Calculated properties

| Crystal | Space group | System | Functional | Remark | Cleavage energy Ecl [J/m^2] |
|---|---|---|---|---|---|
| BiSbSeTe2 | R3m, no. 160 | two-dimensional crystal, 2L | PET-MAD-S 1.6+D3(BJ) (machine-learned potential) | - | 0.36 |
| W2S3Se | Cm | sheet, 1 layer | PBE+D3(BJ) | - | 0.56 |
| Ga2AsI | Cm, no. 8 | two-dimensional crystal, number of layers: 1 | rVV10 | - | 0.32 |
| TaSn3Se8 | C2/m, no. 12 | two-dimensional crystal, number of layers: 1 | r2SCAN+D3(BJ) | doubtful: the cells may differ in a second way, such as a distortion that only some of them made, so their differences needn't come from the stated change | 0.30 |